| compound | space group | system | method | remark | result |
|---|---|---|---|---|---|
| CuIn4 | No. 139 | +3% uniaxial strain along [001], other dimensions held | PBE | doubtful | strain energy 2.110 meV atom⁻¹ |
| ZrGeTe4 | No. 36 | -2.4% uniaxial strain along [001] | PET-MAD-S 1.6+D3(BJ) (machine-learned potential) | - | strain energy 2.993 meV atom⁻¹; uniaxial tensile stress (negative in compression) -1.371 GPa |
| SrGaAl2Si | No. 164 | -1% uniaxial strain along [1-100] | PET-MAD-S 1.6 (machine-learned potential) | - | strain energy 0.558 meV atom⁻¹; uniaxial tensile stress (negative in compression) -0.732 GPa |
| Ta2O5 | Cmmm | +2% uniaxial strain along [010], other dimensions held | PBE | - | strain energy 6.108 meV atom⁻¹; uniaxial tensile stress (negative in compression) 6.764 GPa |
| GaAl3As4 | No. 38 | -3% uniaxial strain along [100] | PBEsol | - | strain energy 7.336 meV atom⁻¹; uniaxial tensile stress (negative in compression) -3.467 GPa |
| Pb2HfZrO6 | No. 107 | +1% biaxial strain in the (110) plane | PBEsol | - | strain energy 2.137 meV atom⁻¹; mean in-plane stress σ∥ (positive = tensile) 2.619 GPa |
| ReMoO6 | P4/nmm | -3% biaxial strain in the (001) plane | MACE-MPA-0 (machine-learned potential) | - | strain energy 28.59 meV atom⁻¹; mean in-plane stress σ∥ (positive = tensile) -8.369 GPa |
| SnGeSeTe | R3m | +3% biaxial strain in the (0001) plane, other dimensions held | MACE-MPA-0 (machine-learned potential) | - | strain energy 12.98 meV atom⁻¹; mean in-plane stress σ∥ (positive = tensile) 2.296 GPa |